Computed values

With r2SCAN, we obtain for Mg(IO3)2 (magnesium iodate) (P2_1) an energy above the lowest-energy combination of other phases of -116 meV atom⁻¹.
Calculations on Sn2Ni3Mn2 (P-4m2) with r2SCAN yield a maximum magnetic moment on an individual atom of 3.82 μ_B, a volume magnetization μ0M of 0.92 T, a modulus of the electron spin polarization P(EF) of 5 % and an energy of the lowest non-ferromagnetic order relative to the ferromagnetic state of 35 meV per magnetic atom.
With r2SCAN, with faces that a learned potential relaxed and DFT didn't, we obtain for Li2SiS3 (Cmc21) an energy of formation of a 5 nm nanocrystal based on surface slabs optimised with an ML potential instead of DFT of -1.124 eV per atom.
Calculations on BN: monolayer hexagonal BN with 3 C and 1 O added, and 3 B removed, structure 185332 with our DFT code (PBEsol) yield an energy relative to the starting structure of -4.05 eV.
Calculations on Hf2N2Po (C2/c) with r2SCAN+rVV10 yield a volumetric mass density of 10.44 g/cc, an energy above the lowest-energy combination of other phases of 45 meV atom⁻¹ and an atomisation energy per atom of 6.65 eV per atom.
With r2SCAN, we obtain for Os4CeP3 (P4/mmm) a calculated band-gap energy of 0.00 eV.
With our DFT code (r2SCAN), we obtain for Bi in Si(001) (strain +2.5%, Δμ_Cl = −0.5 eV) a γ of 0.893 J/m^2, a clearing chemical potential of -1.02 eV, an averaged surface stress of 0.272 N/m, a distance from a phase boundary of 0.51 eV and a segregation energy ΔE_seg of -2.02 eV.
Calculations on WSiO5 (P321) with r2SCAN+rVV10 yield a volumetric mass density of 4.86 g/cc, an energy above the lowest-energy combination of other phases of 60 meV atom⁻¹ and an atomisation energy per atom of 6.50 eV per atom.
Calculations on MoSe2 (dopant: As, doping density: 10^17.5/cm³, growth: 1025 °C at anion share 0.35) with our DFT code (r2SCAN) yield a log10 p (cm^-3) of 17.25, an EA − EV of 0.103 eV, a log₁₀ solid solubility (cm⁻³) of 19.99 and a chemical-potential supersaturation of -0.844 eV.
With VASP (PBE, half hole), we obtain for the NC–Si–S–Si–F dimer structure strained by +1.5% a N 1s CLS of -1.17 eV and a ΔEB(Si 2p) of the right atom of 1.32 eV.
Calculations on a (0001) slab of ThTe2 (thorium ditelluride) (P-3m1) with RPBE yield a DFT (RPBE) adsorption energy for H* of 1.34 eV, a CO adsorption energy (RPBE) of -0.01 eV and a RPBE adsorption energy difference ΔE_H − ΔE_CO of 1.35 eV.
With r2SCAN, we obtain for YAlSi (Cmcm) a volumetric mass density of 4.07 g/cc, an energy above the lowest-energy combination of other phases of -12 meV atom⁻¹, an atomisation energy per atom of 4.80 eV per atom and a total density of states (TDOS) at EF of 0.28 per eV per atom.
With r2SCAN, we obtain for B1 thorium monocarbide (1 0 0) a surface energy per unit area of 0.88 J/m^2.
With our DFT code (PBEsol), we obtain for MoS2: monolayer MoS2 with 1 Cl and 1 H added, and 1 S removed, structure 8d2682 an energy relative to the starting structure of 0.44 eV.
With learned potential, on a structure that it relaxed and DFT didn't, we obtain for NiMgSi (1 0 1) (Pnma) a machine-learning force field (MLFF) adsorption energy ΔE_ads of H at a geometry relaxed only with the MLFF of -0.44 eV, a CH3 adsorption energy E_ads by machine-learned force field (MLFF-optimised geometry, not re-optimised with DFT) of 0.07 eV and an adsorption energy difference (H minus CH3) from a machine-learning interatomic potential at its own optimized geometry without DFT reoptimization of -0.51 eV.
With r2SCAN+U, we obtain for CrLiGeO4 (P2/m) a volume per atom of 8.9 A^3/atom.